Calculated properties

r2SCAN run on Zr₈Mg (Cmcm) finished: magnetic moment = 0.00 μB per atom